Calculated properties

1. cubic zirconia in Fm$\bar{3}$m: PBE+U hole conductivity effective mass (directional harmonic mean) 0.708 m₀
2. monoclinic MgGeO$_2$ in Pm: rev-vdW-DF2 average volume per atom 15 Å3/atom
3. tetragonal strontium manganese niobium oxide (Sr$_2$MnNbO$_6$) in I4/mmm: r²SCAN magnetization M 0.0 Bohr magnetons per atom
4. orthorhombic GeTi$_3$O$_8$ in Pmmm: MACE-MPA-0 (machine-learned potential) heat of formation -2.8 eV per atom
5. tetragonal copper aluminum selenide (Cu$_2$AlSe$_2$) in I4/mmm: GGA-PBEsol (remark: doubtful: the cell is unstable against strain in DFT) elastic stiffness c11 96.09 GPa, elastic stiffness c12 27.38 GPa, elastic stiffness c13 41.02 GPa, elastic stiffness c33 143.3 GPa, elastic stiffness c44 -37.78 GPa
6. tetragonal intermetallic EuNi$_9$In$_2$ in P4/mbm: PBE+U unit-cell parameter a 8.278 Å, cell length c 4.897 Å; vs experiment: a = 8.246, c = 4.84 Å (YNi9In2 type)
7. Y2InGaO6 in P-3m1: vdW-DF-C09 (remark: doubtful) hole conductivity effective mass (directional harmonic mean) 3.457 m₀
8. orthorhombic indium copper oxide (InCu$_3$O$_2$) in Pmma: SevenNet-0 (machine-learned potential) (remark: without LO-TO splitting) highest phonon wavenumber at q = 0 (without LO–TO splitting) 648 cm^-1